Calculated properties

Calculations on La2Ag3Ga (Cm, #8) with vdW-DF2 (remark: doubtful) yield a heat of formation of -0.44 eV per atom.
Calculations on Hf3N4 (C2/m, #12) (ε_biax = -1.5% in the (001) plane) with GGA-PBEsol (remark: doubtful) yield a mean electronic dielectric constant ε_∞ of 10.35 and an orientationally averaged refractive index in the long-wavelength limit of 3.217.